## silicon substituting for aluminum near the interface of amorphous Al2O3 on amorphous SiO2, interface 2, depth 4.9 Å into a-Al2O3, 5 oxygen neighbors
TASK results
remark: one site in one model; one charge is only metastable; the glass itself may hold the carrier; includes a wider rearrangement of the stack; the same calculation in HSE06 missed its lab check
transition level above valence band of amorphous Al2O3 (+2/+1): -0.98 eV